Task: estimate the WC result for NaFeAs (space group P4/nmm) (remark: doubtful).
Answer: density of electronic states g(E) within roughly 0.2 eV on either side of the Fermi level 0.528 states/eV per atom

Q: What does DFT (PBEsol) give for Zn4Bi2S (space group P4/mmm, no. 123)?
A: The density of electronic states g(E) within roughly 0.2 eV on either side of the Fermi level is 0.382 states/eV per atom.

Q: What does DFT-LDA give for AgIn (space group Pm, no. 6) ((001)-plane biaxial strain: -0.8%)?
A: The density of electronic states g(E) within roughly 0.2 eV on either side of the Fermi level is 0.297 states/eV per atom.

Task: estimate the DFT-LDA result for Ag3Cu3Sn2 (space group Pmm2) (+1.5% biaxial strain in the (001) plane, other dimensions held).
Answer: density of electronic states g(E) within roughly 0.2 eV on either side of the Fermi level 0.266 states/eV per atom

Q: What does DFT (PBEsol) give for MnFeCo (space group I4mm) (+3.38% shear strain between [100] and [001]) (remark: doubtful)?
A: The density of electronic states g(E) within roughly 0.2 eV on either side of the Fermi level is 1.489 states/eV per atom, the Fermi velocity averaged over the Fermi surface is 2.543 10⁵ m/s, the spin polarisation in the vicinity of the Fermi level is -26.38 % and the maximum atom-resolved spin moment is 1.778 μ_B.

Q: What does DFT (r2SCAN) give for W2C (space group P-31m) (+1.2% biaxial strain in the (10-10) plane)?
A: The density of electronic states g(E) within roughly 0.2 eV on either side of the Fermi level is 0.561 states/eV per atom, the total energy per atom referenced to zero strain is 6.791 meV per atom and the average in-plane stress (σ_xx + σ_yy)/2 (tensile > 0) is 7.235 GPa.

Q: What does DFT (PBEsol) give for B2 CoFe (space group Pm-3m)?
A: The density of electronic states g(E) within roughly 0.2 eV on either side of the Fermi level is 0.732 states/eV per atom, the Fermi velocity averaged over the Fermi surface is 3.407 10⁵ m/s, the spin polarisation in the vicinity of the Fermi level is -61.07 % and the maximum atom-resolved spin moment is 2.709 μ_B.
Measurements on it find an ordered moment of 2.9 μB (for Fe).

Q: What does DFT (PBEsol) give for Li4AgInSn2 (space group R-3m, no. 166)?
A: The density of electronic states g(E) within roughly 0.2 eV on either side of the Fermi level is 0.323 states/eV per atom.

Task: estimate the PW91 result for HfMoN2 (space group P3m1, no. 156).
Answer: density of electronic states g(E) within roughly 0.2 eV on either side of the Fermi level 0.488 states/eV per atom

Task: estimate the WC result for Cu3Au-type Ni3Mn.
Answer: density of electronic states g(E) within roughly 0.2 eV on either side of the Fermi level 1.084 states/eV per atom, spin polarisation in the vicinity of the Fermi level 7.04 % and maximum atom-resolved spin moment 3.136 μ_B
When it is measured, the ordered moment is 3.18 μB (powder, for Mn, ordered, W = 0.905, neutron diffraction).

Task: estimate the r2SCAN+D3(BJ) result for CuGaO2 (copper gallium oxide) (space group P4mm, no. 99).
Answer: density of electronic states g(E) within roughly 0.2 eV on either side of the Fermi level 0.353 states/eV per atom and Fermi velocity averaged over the Fermi surface 5.234 10⁵ m/s

Q: What does DFT (PBE) give for Ti2MoS2Se4 (space group P3m1)?
A: The density of electronic states g(E) within roughly 0.2 eV on either side of the Fermi level is 0.308 states/eV per atom.

Task: estimate the DFT-LDA result for a sheet of Ti2VS4Se2 (on the lattice of Hf2VS4Se2).
Answer: density of electronic states g(E) within roughly 0.2 eV on either side of the Fermi level 0.539 states/eV per atom, spin polarisation in the vicinity of the Fermi level 88.92 % and maximum atom-resolved spin moment 0.979 μ_B

Task: estimate the DFT (PBEsol) result for Sb (space group Pm-3m) (at 1 GPa).
Answer: density of electronic states g(E) within roughly 0.2 eV on either side of the Fermi level 0.471 states/eV per atom and Fermi velocity averaged over the Fermi surface 16.28 10⁵ m/s

Q: What does revPBE give for VN (vanadium nitride) (space group P63/mmc, no. 194)?
A: The density of electronic states g(E) within roughly 0.2 eV on either side of the Fermi level is 0.462 states/eV per atom and the Fermi velocity averaged over the Fermi surface is 2.757 10⁵ m/s.

Q: What does revPBE give for InCoO3 (space group Pm-3m, no. 221)?
A: The density of electronic states g(E) within roughly 0.2 eV on either side of the Fermi level is 0.737 states/eV per atom, the spin polarisation in the vicinity of the Fermi level is -67.95 % and the maximum atom-resolved spin moment is 1.089 μ_B.

Q: What does DFT (PBEsol) give for RuPt (space group R-3m, no. 166)?
A: The density of electronic states g(E) within roughly 0.2 eV on either side of the Fermi level is 1.386 states/eV per atom and the Fermi velocity averaged over the Fermi surface is 4.417 10⁵ m/s.

Task: estimate the DFT (PBEsol) result for CaTiB4C4 (space group P4/m, no. 83).
Answer: density of electronic states g(E) within roughly 0.2 eV on either side of the Fermi level 0.134 states/eV per atom

Task: estimate the DFT (PBEsol) result for NbC (space group P63/mmc).
Answer: density of electronic states g(E) within roughly 0.2 eV on either side of the Fermi level 0.481 states/eV per atom

Q: What does GFN1-xTB (tight binding) give for SiC (space group Cm) (+0.8% uniaxial strain along [010])?
A: The density of electronic states g(E) within roughly 0.2 eV on either side of the Fermi level is 0.337 states/eV per atom, the total energy per atom referenced to zero strain is 0.331 meV per atom and the stress along the uniaxial loading direction (positive for tension) is 0.974 GPa.

Task: estimate the LAK result for cubic SrMoO3 (space group Pm-3m).
Answer: density of electronic states g(E) within roughly 0.2 eV on either side of the Fermi level 0.379 states/eV per atom

Q: What does DFT (PBEsol) give for TaSiCSn (space group Pmm2, no. 25)?
A: The density of electronic states g(E) within roughly 0.2 eV on either side of the Fermi level is 0.542 states/eV per atom and the Fermi velocity averaged over the Fermi surface is 3.777 10⁵ m/s.

Task: estimate the AM05 result for NiSi (nickel monosilicide) (space group Pnma, no. 62) (at the lattice parameters of NiGe).
Answer: density of electronic states g(E) within roughly 0.2 eV on either side of the Fermi level 0.281 states/eV per atom

Task: estimate the DFT (PBE) result for delafossite PrCuO2 (-1% [1-100] uniaxial strain) (remark: doubtful: the cells may be in different spin or electronic states, so their differences needn't come from the stated change).
Answer: density of electronic states g(E) within roughly 0.2 eV on either side of the Fermi level 1.019 states/eV per atom, Fermi velocity averaged over the Fermi surface 0.565 10⁵ m/s and total energy per atom referenced to zero strain -1.198 meV per atom